r²SCAN+D3(BJ)+SOC gives the (100) surface of PdGeBi in C2/m (17.5 Å film) a calculated band gap of 0.00 eV.
rev-vdW-DF2 predicts that Ag3Pt2ScHf2 in Amm2, #38 has a calculated band gap of 0.00 eV.
HSE06 predicts that CdMg5Hg2Te8 in Pm, #6 has a calculated band gap of 1.44 eV.
HSE06 gives a (10-10) slab of AmCl3 in P63/m, #176 (thickness t = 12.7 Å) (remark: doubtful) a calculated band gap of 2.76 eV.
r2SCAN predicts that a (11-20) slab of InNiNb4C2 in P-6m2, #187 (thickness t = 4.7 Å) has a calculated band gap of 0.00 eV.
HISS predicts that the (100) surface of CaNiGe in P4/nmm (8.3 Å film) has a calculated band gap of 0.00 eV.
HSE06 predicts that TiTl2Cl2Br4 in C2/m, #12 has a calculated band gap of 2.70 eV.
HSE06 predicts that Bi2MgBa2 in Ibam, #72 has a calculated band gap of 1.10 eV.
r2SCAN gives In2Au3Ni4 in C2/m, #12 a calculated band gap of 0.00 eV.
HSE03 predicts that FeRuZrSc in F-43m, #216 has a calculated band gap of 0.00 eV.
HSE06 gives Ga4Ni8TaZrSc2 in Imm2, #44 a calculated band gap of 0.00 eV.
HSE06 gives a (11-20) slab of AuTa4SiC2 in P-6m2, #187 (thickness t = 6.3 Å) a calculated band gap of 0.00 eV.